MgScAu2Si2 [P-6m2], (11-20) surface, 4.2 Å film | r2SCAN+SOC | work function: 4.37 eV
hafnium niobium vanadium nitride Hf₂NbVN₄ [Cm], (010)-oriented surface, 6.2 Å thin film | r2SCAN+rVV10 | work function: 3.55 eV
Hf2Co2In [P4/mbm], (100) surface, 3.5 Å film | DFT-HSE06 | work function: 3.49 eV
MgYPt2 [Fm-3m], (110) surface, 7.0 Å film | mBEEF (remark: doubtful) | work function: 3.82 eV
hafnium zinc carbide Hf₂ZnC, film with its surfaces parallel to the (101̄0) planes, about 8 Å thick, orientation given in the ordered crystal's axes, with lead in place of the outermost zinc | DFT-HSE06 | work function: 3.83 eV
Nb2V3Al [P63/mmc], (10-10) surface, 4.2 Å film | r2SCAN+rVV10 | work function: 3.65 eV
niobium tin selenide Nb₄SnSe₈ [F4̄3m], (001)-oriented surface, 15.8 Å thin film | DFT (LDA) | work function: 4.90 eV
AuCu₂In₄ intermetallic, film with its surfaces parallel to the (100) planes, about 11 Å thick, orientation given in the ordered crystal's axes, with silver in place of the outermost indium | optB88-vdW | work function: 4.37 eV
Ir2MnTe6, (010) film, about 8 Å thick (on the ordered crystal's own axes) | DFT-PBEsol | work function: 4.76 eV
NbIr₄Al₅ intermetallic [P4/mmm], (110)-oriented surface, 8.4 Å thin film | rev-vdW-DF2 | work function: 5.04 eV
Sc₃Rh intermetallic [Pnma], (010)-oriented surface, 12.6 Å thin film | DFT-HSE06 | work function: 2.97 eV
francium bismuth fluoride Fr₂BiF₆, film with its surfaces parallel to the (101̄1) planes, with a thickness of about 8 Å, orientation given in the ordered crystal's own axes | DFT-HSE06 | work function: 6.46 eV
Ti₄Nb₄Rh intermetallic [I4/mmm], (110)-oriented surface, 13.6 Å thin film | DFT-PBEsol | work function: 4.79 eV
Hf₅C₄N [C2/m], (100)-oriented surface, 14.1 Å thin film | DFT-r2SCAN | work function: 4.12 eV
Hf₄Rh₃Zn intermetallic [I4/mmm], (100)-oriented surface, 9.2 Å thin film | DFT-HSE06 | work function: 4.07 eV
titanium vanadium carbide Ti₂VC [P6₃/mmc], (112̄0)-oriented surface, 7.3 Å thin film | DFT-PBEsol | work function: 3.39 eV